Formula, Case, Functional, Remark, Result
a free-standing (100) film of 8 cation layers cut from tetragonal (P42/nmc) ZrO2, "indexed on a 3.6 × 3.6 × 5.2 Å cell, at -1.5% biaxial strain, bare", r²SCAN+rVV10, "this method missed its lab check; the film left that phase as it relaxed, and what it became depends on the search", "(d_1,2 − d_bulk)/d_bulk for cation planes numbered from the surface (mean over both sides of the slab) -32.5 %; (d_2,3 − d_bulk)/d_bulk for cation planes numbered from the surface (mean over both sides of the slab) 34.8 %; (d_3,4 − d_bulk)/d_bulk for cation planes numbered from the surface (mean over both sides of the slab) -23.0 %; (d_4,5 − d_bulk)/d_bulk for cation planes numbered from the surface (mean over both sides of the slab) 27.3 %"
10-cation-layer free-standing (112̄0) slab of hexagonal wurtzite GaN (P63mc), "HF adsorbed on both faces, 1 per 29 Å² on each", r²SCAN+rVV10, not checked against measurements, "(d_1,2 − d_bulk)/d_bulk for cation planes numbered from the surface (mean over both sides of the slab) -7.2 %; (d_2,3 − d_bulk)/d_bulk for cation planes numbered from the surface (mean over both sides of the slab) 1.7 %; (d_3,4 − d_bulk)/d_bulk for cation planes numbered from the surface (mean over both sides of the slab) -0.6 %; (d_4,5 − d_bulk)/d_bulk for cation planes numbered from the surface (mean over both sides of the slab) 0.1 %; (d_5,6 − d_bulk)/d_bulk for cation planes numbered from the surface (mean over both sides of the slab) -0.1 %"
free-standing (001) slab of polar orthorhombic (Pca21) Hf₀.₅Zr₀.₅O₂ with 8 cation layers, "P ∥ c, alternating Hf/Zr planes, 1 × (OH⁻ on the P+ face, H⁺ on the P− face) adsorbed per 26 Å²", r²SCAN+rVV10, not checked against measurements, "cation interlayer relaxation Δd_1,2 vs. bulk (counted from the P+ surface) -3.9 %; cation interlayer relaxation Δd_2,3 vs. bulk (counted from the P+ surface) -0.6 %; cation interlayer relaxation Δd_3,4 vs. bulk (counted from the P+ surface) -0.5 %; cation interlayer relaxation Δd_4,5 vs. bulk (counted from the P+ surface) -0.2 %; cation interlayer relaxation Δd_5,6 vs. bulk (counted from the P+ surface) -0.2 %; cation interlayer relaxation Δd_6,7 vs. bulk (counted from the P+ surface) 0.5 %"
"freestanding HfO₂ membrane with (001) faces and 6 cation layers, derived from the monoclinic P21/c polymorph", 1 O replaced by 2 F apiece on each surface per 26 Å² cell, r²SCAN+rVV10, not checked against measurements, "(d_1,2 − d_bulk)/d_bulk for cation planes numbered from the surface (mean over both sides of the slab) -0.5 %; (d_2,3 − d_bulk)/d_bulk for cation planes numbered from the surface (mean over both sides of the slab) 0.2 %; (d_3,4 − d_bulk)/d_bulk for cation planes numbered from the surface (mean over both sides of the slab) 0.1 %"
a free-standing (-201) film of 6 cation layers cut from β (C2/m) Ga2O3, "indexed on a 12.2 × 3.0 × 5.8 Å cell, at +2% biaxial strain, bare", r²SCAN+rVV10, this method missed its lab check, "(d_1,2 − d_bulk)/d_bulk for cation planes numbered from the surface (mean over both sides of the slab) -24.9 %; (d_2,3 − d_bulk)/d_bulk for cation planes numbered from the surface (mean over both sides of the slab) 4.9 %; (d_3,4 − d_bulk)/d_bulk for cation planes numbered from the surface (mean over both sides of the slab) 2.0 %"
"unsupported ZnO(110) film (NaCl structure, Fm-3m, 16 cation layers)", without adsorbed species, r²SCAN+rVV10, this method missed its lab check, "(d_1,2 − d_bulk)/d_bulk for cation planes numbered from the surface (mean over both sides of the slab) -14.4 %; (d_2,3 − d_bulk)/d_bulk for cation planes numbered from the surface (mean over both sides of the slab) 8.8 %; (d_3,4 − d_bulk)/d_bulk for cation planes numbered from the surface (mean over both sides of the slab) -3.7 %; (d_4,5 − d_bulk)/d_bulk for cation planes numbered from the surface (mean over both sides of the slab) 1.8 %; (d_5,6 − d_bulk)/d_bulk for cation planes numbered from the surface (mean over both sides of the slab) -0.9 %; (d_6,7 − d_bulk)/d_bulk for cation planes numbered from the surface (mean over both sides of the slab) 0.4 %"
freestanding (100)-oriented rutile SnO₂ (P42/mnm) film 6 cation layers thick, "under +2% biaxial strain, clean surfaces", r²SCAN+rVV10, this method missed its lab check, "(d_1,2 − d_bulk)/d_bulk for cation planes numbered from the surface (mean over both sides of the slab) 1.8 %; (d_2,3 − d_bulk)/d_bulk for cation planes numbered from the surface (mean over both sides of the slab) 0.1 %; (d_3,4 − d_bulk)/d_bulk for cation planes numbered from the surface (mean over both sides of the slab) 0.2 %"
freestanding (110)-oriented rutile GeO₂ (P42/mnm) film 6 cation layers thick, without adsorbed species, r²SCAN+rVV10, this method missed its lab check, "(d_1,2 − d_bulk)/d_bulk for cation planes numbered from the surface (mean over both sides of the slab) 0.8 %; (d_2,3 − d_bulk)/d_bulk for cation planes numbered from the surface (mean over both sides of the slab) 0.3 %; (d_3,4 − d_bulk)/d_bulk for cation planes numbered from the surface (mean over both sides of the slab) -0.2 %"
freestanding (101)-oriented rutile TiO₂ (P42/mnm) film 6 cation layers thick, "(2×1) surface cell of 50 Å², 3 H₂O adsorbed per side", r²SCAN+rVV10, not checked against measurements; sensitive to the arrangement of H, bulk-referenced out-of-plane strain between cation planes 1 and 2 (labeled from the higher-vacuum-level side) -0.9 %; bulk-referenced out-of-plane strain between cation planes 2 and 3 (labeled from the higher-vacuum-level side) 1.3 %; bulk-referenced out-of-plane strain between cation planes 3 and 4 (labeled from the higher-vacuum-level side) -1.0 %; bulk-referenced out-of-plane strain between cation planes 4 and 5 (labeled from the higher-vacuum-level side) 1.3 %; bulk-referenced out-of-plane strain between cation planes 5 and 6 (labeled from the higher-vacuum-level side) -1.1 %
a free-standing (0001) film of 10 cation layers cut from wurtzite (P63mc) AlN, "2×2 cell, with 3 × (OH⁻ added on the positive face and H⁺ added on the negative face) per 33 Å² cell", r²SCAN+rVV10, not checked against measurements, "cation interlayer relaxation Δd_1,2 vs. bulk (counted from the P+ surface) 8.6 %; cation interlayer relaxation Δd_2,3 vs. bulk (counted from the P+ surface) 0.2 %; cation interlayer relaxation Δd_3,4 vs. bulk (counted from the P+ surface) 0.4 %; cation interlayer relaxation Δd_4,5 vs. bulk (counted from the P+ surface) 0.4 %; cation interlayer relaxation Δd_5,6 vs. bulk (counted from the P+ surface) 0.4 %; cation interlayer relaxation Δd_6,7 vs. bulk (counted from the P+ surface) 0.4 %"